YAl<sub>3</sub>O<sub>6</sub> in R3, #146 / HSE06@PBE / computed smallest direct gap: 6.935 eV
CoAu2In3 in P3m1 / PW91 (remark: doubtful) / D(E) averaged from about 0.2 eV below to about 0.2 eV above E<sub>F</sub>: 0.617 states/eV per atom
Pb<sub>2</sub>Se<sub>2</sub>VO<sub>8</sub>Cl in P2<sub>1</sub>, #4, under 2 GPa / r2SCAN (remark: doubtful) / electron effective mass: 1.88 mₑ
Pb<sub>3</sub>ZrTi<sub>2</sub>O<sub>9</sub> in Cm, #8, +1% equibiaxial strain in (001), other strain components zero / PBEsol / computed bandgap: 2.18 eV
Na<sub>2</sub>MgMnF<sub>7</sub> in Imma, #74 / PBE+U / largest local spin magnetic moment μ<sub>spin</sub>: 3.810 Bohr magnetons
Ga<sub>2</sub>Al<sub>4</sub>NP<sub>5</sub> in P3m1, #156 / GFN1-xTB (tight binding) / elastic stiffness constant C<sub>44</sub>: 29.45 GPa
AlB<sub>5</sub>N<sub>6</sub> in P31m, #157 / GFN1-xTB (tight binding) / V/N: 6.7 Å3/atom
Li<sub>2</sub>Ti<sub>2</sub>MnO<sub>7</sub> in P2<sub>1</sub>/m, #11 / r2SCAN / largest local spin magnetic moment μ<sub>spin</sub>: 2.810 Bohr magnetons
ordered Sc<sub>0.25</sub>In<sub>0.75</sub>N in Pm-3m, #221, +1.2% uniaxial deformation along [111] / PET-MAD-S 1.6 (machine-learned potential) / V/N: 12.4 Å3/atom
ordered CdS<sub>0.75</sub>Te<sub>0.25</sub> in P3m1, #156, -1.2% isotropic strain within the (0001) plane / PBEsol0 / computed bandgap: 0.98 eV
Al<sub>3</sub>B<sub>5</sub>As<sub>8</sub> in Pm, #6 / PBE / D(E) averaged from about 0.4 eV below to about 0.4 eV above E<sub>F</sub>: 0.212 states/eV per atom
CoRh<sub>2</sub>Ni<sub>3</sub>Al<sub>6</sub> in Pmm2, #25 / SevenNet-0 (machine-learned potential) / lowest optical-branch frequency at the BZ center (negative for an imaginary mode): 91.22 cm-1
Ba<sub>2</sub>ScNbO<sub>6</sub> in Pmm2, #25, +1.2% isotropic strain within the (010) plane / PBEsol / V/N: 14.1 Å3/atom
NbRh2 in P6422, at 4.5 GPa / MACE-MPA-0 (machine-learned potential) / V/N: 15.3 Å3/atom
SrGa<sub>2</sub> in P6/mmm, #191, +0.8% uniaxial deformation along [1-100] / PBEsol (remark: without LO-TO splitting) / highest phonon wavenumber at q = 0 (without LO–TO splitting): 224 cm-1
K<sub>2</sub>SrH<sub>2</sub>Br<sub>2</sub> in P4/mmm, #123 / r2SCAN+D3(BJ) / hole conductivity effective mass (directional harmonic mean): 1.204 mₑ
PtNiAlAs in Pmn2<sub>1</sub>, #31, +0.75% isotropic strain within the (001) plane / PBE / cell parameter a: 3.731 Å / b-axis length: 5.596 Å / c-axis length: 5.853 Å / ρ: 9.668 g/cm³ / average nearest-neighbor distance ⟨d<sub>NN</sub>⟩: 2.459 Å / shortest As–X distance (X in the first shell): 2.427 Å
wurtzite BN, +0.8% isotropic strain within the (11-20) plane / PBEsol / cell parameter a: 2.557 Å / c-axis length: 4.239 Å / ρ: 3.451 g/cm³ / average nearest-neighbor distance ⟨d<sub>NN</sub>⟩: 1.563 Å / shortest N–X distance (X in the first shell): 1.563 Å / first-shell N bond distance (max.): 1.588 Å [experiment: unstrained BN (w-BN, P63mc): a = 2.55, c = 4.213 Å (298 K, X-ray structural analysis); unstrained BN (wurtzite, P63mc): density = 3.47 g/cm³ (calculated from X-ray data)]
Cu3NbSe2S2 in Cmm2, +0.5% biaxial strain in the (001) plane / MACE-MPA-0 (machine-learned potential) / V/N: 22.6 Å3/atom
MgHf11Si8 in P4/m / optB88-vdW (remark: doubtful: it includes the strain energy of another functional's geometry) / enthalpy of formation: -0.73 eV/atom
CsCl-type VMn, +1.8% shear, axes [001] and [110] / PBEsol / avg. Fermi velocity v<sub>F</sub>: 5.064 10⁵ m/s / elastic strain energy: 1.223 meV/atom / shear stress: 1.844 GPa
MgHgAl4O8 in F-43m / PBEsol / electron effective mass: 0.29 mₑ
Ga<sub>5</sub>AlN<sub>5</sub>As in Cm, #8 / SevenNet-l3i5 (machine-learned potential) / Debye temperature from elastic wave velocities: 468.3 K
BaCaW2S6 in P4/mmm / SevenNet-l3i5 (machine-learned potential) / enthalpy of formation: -0.81 eV/atom
Hg<sub>3</sub>Bi in Fm-3m, #225 / PW91 (remark: doubtful) / D(E) averaged from about 0.2 eV below to about 0.2 eV above E<sub>F</sub>: 0.482 states/eV per atom
ZrSSe, 2D sheet / LDA (remark: doubtful) / VBM depth below vacuum: 5.91 eV
ordered Sn<sub>0.25</sub>Si<sub>0.75</sub>O<sub>2</sub> in C2/m, #12, -2% uniaxial deformation along [010] / rigid-ion Morse (force field) / elastic strain energy: 4.343 meV/atom / tension-positive uniaxial stress: -7.803 GPa
Pd2Co3 in R-3m / MEAM (force field) / V/N: 12.7 Å3/atom
ordered Sn<sub>0.5</sub>Ge<sub>0.5</sub>O in Pmc2<sub>1</sub>, #26 / rev-vdW-DF2 / electron effective mass: 0.40 mₑ
Co<sub>3</sub>Ni<sub>2</sub>Pd in P-3m1, #164 / SevenNet-l3i5 (machine-learned potential) (remark: without LO-TO splitting) / highest phonon wavenumber at q = 0 (without LO–TO splitting): 362 cm-1
trigonal Al4S2SeTe in P3m1, #156, ordered P3m1 structure with 12% unlike-atom pairs / PBE+D3 (remark: doubtful: it includes the strain energy of another functional's geometry) / enthalpy of formation: -0.71 eV/atom
FePtPd<sub>2</sub> in Fm-3m, #225 / EAM (force field) / lowest optical-branch frequency at the BZ center (negative for an imaginary mode): 150.2 cm-1